[r²SCAN with HSE06 band edges] HZO (HfZrO4) (P-1, no. 2), interstitial Al, atomically ordered alloy (remark: a lower state may be missing; a further charge may be stable): lowest stable charge state = -1 e
[r²SCAN+rVV10 with HSE06 band edges] Al4Sb3As (P-43m, no. 215), Pd on the Al site, atomically ordered alloy (remark: a charge may not be stable): lowest stable charge state = -2 e